{"compound": "CH3CH* dissociation to CH2CH* + H* on the CoSi2(110) surface exposing both Co and Si", "method": "r2SCAN+rVV10//rev-vdW-DF2", "remark": "not checked against measurements", "ΔE of reaction with adsorbates at infinite separation [eV]": 0.15}
{"compound": "CH3C* → CH2C* + H* on the Si-terminated Mo3Si(110) surface", "method": "RPBE//rev-vdW-DF2", "remark": "not checked against measurements", "ΔE of reaction with adsorbates at infinite separation [eV]": 0.46}
{"compound": "B–Cl bond cleavage in adsorbed BCl on Mo(111), leaving B* and Cl*", "method": "rev-vdW-DF2", "remark": "not checked against measurements", "ΔE of reaction with adsorbates at infinite separation [eV]": -0.76}
{"compound": "CH3N(C)CH2* → CH3NC* + CH2* on Ir(111)", "method": "rev-vdW-DF2", "remark": "not checked against measurements", "ΔE of reaction with adsorbates at infinite separation [eV]": 0.14}
{"compound": "clean Ru(0001)", "system": "reaction Ru(EtCp)2 → C14H17Ru* + H* (by C-H scission; Ru(EtCp)2 = bis(ethylcyclopentadienyl)ruthenium) at a full inhibitor layer of ethanol (bound by EtOH → C2H5O* + ½ H2; 5.7 per nm²), less one molecule per cell,, surface cell area 1.57 nm²", "method": "optB88-vdW//r2SCAN+rVV10", "remark": "not checked against measurements; the inhibitors move aside, over an unknown barrier", "energy of the adsorbed products relative to the separated reactants [eV]": -0.06}
{"compound": "dissociation step *CHNH2 → *NH2 + *CH on the (110) facet of CoAl terminated by both Al and Co", "method": "r2SCAN+rVV10//rev-vdW-DF2", "remark": "not checked against measurements; the slab's lower magnetic state isn't used", "ΔE of reaction with adsorbates at infinite separation [eV]": -0.67}
{"compound": "non-crystalline SiO2 with 4.1 surface OH groups per square nanometer", "system": "reaction [C6H4N3]* + RuO4 → [C6H4N3]O2RuO2* at a full inhibitor layer of benzotriazole (bound by benzotriazole + OH* → C6H4N3* + H2O; 2.1 per nm²), less one molecule per cell,, surface cell area 1.45 nm²", "method": "optB88-vdW//r2SCAN+rVV10", "remark": "not checked against measurements; one patch of a glass that a learned potential made; the reference layer relaxed to a lower form; the slab has a lower form", "energy of the adsorbed products relative to the separated reactants [eV]": -0.69}
{"compound": "I atom transfer from adsorbed WOI4 to the Si-terminated (112) surface of tetragonal WSi2, leaving WOI3*", "method": "optB88-vdW//rev-vdW-DF2", "remark": "this method puts whole depositions too far uphill; the surface itself rearranges", "ΔE of reaction with adsorbates at infinite separation [eV]": -0.95}
{"compound": "CH3C(CH)(CH3)NH2* → CH3C(CH)CH3* + NH2* on Cu(111)", "method": "optB88-vdW//rev-vdW-DF2", "remark": "not checked against measurements", "ΔE of reaction with adsorbates at infinite separation [eV]": 0.15}
{"compound": "clean W(110)", "system": "reaction Mo(CO)6 → Mo(CO)5* + CO* at a full inhibitor layer of (dimethylamino)trimethylsilane (bound by SiMe3(NMe2) → SiC5H14N* + ½ H2; 2.0 per nm²), surface cell area 1.48 nm²", "method": "optB88-vdW//r2SCAN+rVV10", "remark": "not checked against measurements; the inhibitors move aside, over an unknown barrier", "energy of the adsorbed products relative to the separated reactants [eV]": -3.55}
{"compound": "Cl-terminated Si(100)-(2×1), one Cl per dimer atom", "system": "etch step (*Ge)SiCl3 + Cl2(g) → *GeCl + SiCl4(g) (Cl2 breaking the last Si-Ge back bond; once the site has reacted with 2 Cl2; Ge in place of three of the site's Si neighbours), 1.18 nm² supercell", "method": "r2SCAN+rVV10", "remark": "not checked against measurements; includes the strain of a crowded layer", "E_rxn, isolated reactants to isolated products [eV]": -4.04}
{"compound": "bond scission in Mo(NH2)Cl2* to give MoCl2* and NH2* on a β-Mo2N(001) slab terminated by Mo and N atoms", "method": "RPBE//rev-vdW-DF2", "remark": "this method puts whole depositions too far uphill", "ΔE of reaction with adsorbates at infinite separation [eV]": 0.17}
{"compound": "conversion of hexafluoroacetylacetonate and NH3 to hexafluoroacetylacetone (enol) and NH2 on rhodium (111) (all species adsorbed)", "system": "Hhfac: hexafluoroacetylacetone (enol), hfac: hexafluoroacetylacetonate", "method": "RPBE//rev-vdW-DF2", "remark": "not checked against measurements", "ΔE of reaction with adsorbates at infinite separation [eV]": 0.30}
{"compound": "the reaction CH3NCH* → CH3NC* + H* on Si-terminated C49-TiSi2(021) (axes a < c < b)", "method": "rev-vdW-DF2", "remark": "not checked against measurements", "ΔE of reaction with adsorbates at infinite separation [eV]": 0.24}
{"compound": "dissociation step *COH → *OH + *C on the (0001) facet of Ti5Si3 terminated by both Si and Ti", "method": "optB88-vdW//rev-vdW-DF2", "remark": "not checked against measurements; the program warned about an electronic state", "ΔE of reaction with adsorbates at infinite separation [eV]": -2.42}
{"compound": "CHCHCHCHCH* → CHCHCHCCH* + H* on the Si-terminated TaSi2(10-12) surface", "method": "rev-vdW-DF2", "remark": "not checked against measurements", "ΔE of reaction with adsorbates at infinite separation [eV]": -0.04}
{"compound": "clean TiN(100) surface", "system": "reaction SiMe3(NMe2) → C5H14NSi* + H* (by C-H scission, with the H going to the surface's N; SiMe3(NMe2) = (dimethylamino)trimethylsilane), surface cell area 1.16 nm²", "method": "RPBE//r2SCAN+rVV10", "remark": "not checked against measurements", "energy of the adsorbed products relative to the separated reactants [eV]": 1.79}
{"compound": "RhH(CO)2 + H → Rh(CO)2 + H2 reaction with all species adsorbed on Al/Rh-terminated RhAl(110)", "method": "r2SCAN+rVV10//rev-vdW-DF2", "remark": "this method puts whole depositions too far uphill", "ΔE of reaction with adsorbates at infinite separation [eV]": -0.02}
{"compound": "amorphous Si2N2O substrate exposing 1.7 NH2, 3.4 OH and 3.4 NH sites per square nanometer", "system": "reaction OH* + BuSH → SBu* + H2O (BuSH = butanethiol), surface cell area 1.18 nm²", "method": "r2SCAN+rVV10", "remark": "not checked against measurements; its edge-sharing tetrahedra may be unusually reactive; one patch of a glass that a learned potential made; the slab has a lower form", "energy of the adsorbed products relative to the separated reactants [eV]": -0.36, "ΔE, separated reactants → separated products [eV]": 0.33, "by-product desorption energy [eV]": 0.69}
{"compound": "bromine transfer from adsorbed SiBrI to the Si-terminated (10-11) surface of hexagonal MoSi2 to form adsorbed SiI", "method": "optB88-vdW//rev-vdW-DF2", "remark": "not checked against measurements; the surface itself rearranges", "ΔE of reaction with adsorbates at infinite separation [eV]": -0.42}
{"compound": "non-crystalline Al2O3 with 7.2 surface OH groups per square nanometer", "system": "reaction O-H* + RuCpEt(CO)2 → O-RuEt(CO)2* + CpH (RuCpEt(CO)2 = dicarbonyl(cyclopentadienyl)(ethyl)ruthenium), surface cell area 1.11 nm²", "method": "r2SCAN+rVV10", "remark": "not checked against measurements; one patch of a glass that a learned potential made; the slab has a lower form", "energy of the adsorbed products relative to the separated reactants [eV]": -0.44, "ΔE, separated reactants → separated products [eV]": -0.25, "by-product desorption energy [eV]": 0.18}